baddeleyite-type hafnium oxide, aluminum-barium pair (Al_Hf–Ba_Hf) by r²SCAN (remark: the host may rearrange around Al_Hf–Ba_Hf(-1); the host may rearrange around Ba_Hf(0)) → binding energy (positive if they attract) (Al_Hf(-1) + Ba_Hf(0) → Al_Hf–Ba_Hf(-1)) 2.03 eV